BrCa2N2 (C2/c), +0.5% biaxial strain in the (010) plane by GGA-PBEsol (remark: doubtful: the average over energy may be far from the value at the Fermi level itself, and can even change the other way) -> average DOS within approximately ±0.2 eV of the Fermi level 0.415 states/eV per atom
Pt2Al3 (P-3m1), +2.4% uniaxial strain along [0001], other dimensions held by SCAN -> average DOS within approximately ±0.2 eV of the Fermi level 0.165 states/eV per atom
cadmium osmium chloride (CdOsCl6) (R-3) by r²SCAN -> average DOS within approximately ±0.2 eV of the Fermi level 0.457 states/eV per atom, spin polarization near the Fermi level -100 %, largest atomic spin magnetic moment 1.472 Bohr magnetons
scandium silicide (ScSi2) (Cmcm) by r2SCAN+rVV10 -> average DOS within approximately ±0.2 eV of the Fermi level 0.354 states/eV per atom